Simulation summary

| compound | system | theory | magnetic moment within the Al's atomic spheres (at 4.28 fs) [μB] | magnetic moment within the Al's atomic spheres (at 8.94 fs) [μB] | magnetic moment within the Al's atomic spheres (at 13.04 fs) [μB] | magnetic moment within the Al's atomic spheres (at 18.05 fs) [μB] | magnetic moment within the Al's atomic spheres (at 22.48 fs) [μB] | magnetic moment within the Al's atomic spheres (at 28.44 fs) [μB] |
|---|---|---|---|---|---|---|---|---|
| F/Al(111) at a coverage of 29.0 atoms/nm² | recoil ejection of Al from the surface, kick along the outward normal to the Al atom, which has 6 Al-F and 3 Al-Al bonds to the surface and lies 0.98 Å below the highest atom, 0.83 nm² cell at 0 K, one trajectory after a recoil of 22.91 eV | r2SCAN molecular dynamics | 0.00 | 0.00 | 0.15 | 0.27 | 0.28 | 0.15 |